monoclinic MoTaO4 (C2/m) | DFT-r2SCAN | net magnetic moment μ: 0.00 Bohr magnetons per atom
tetragonal VAgF4 (I41md) | r2SCAN+rVV10 | net magnetic moment μ: 0.00 Bohr magnetons per atom
Ni(NH3)2Cl2 (Imm2) | r2SCAN+rVV10 | net magnetic moment μ: 0.00 Bohr magnetons per atom
monoclinic Na2FeS2O8 (C2) | DFT-r2SCAN | net magnetic moment μ: 0.00 Bohr magnetons per atom
Tl2ZnBr4 (Pnma) | r2SCAN+rVV10 | net magnetic moment μ: 0.00 Bohr magnetons per atom
tetragonal HfPbN2 (P4/nmm) | DFT-r2SCAN | net magnetic moment μ: 0.00 Bohr magnetons per atom
tetragonal Zn4HgS5 (I-4) | r2SCAN+rVV10 | net magnetic moment μ: 0.00 Bohr magnetons per atom
MgBe2N2 (P-3m1) | DFT-HSE06 | net magnetic moment μ: 0.00 Bohr magnetons per atom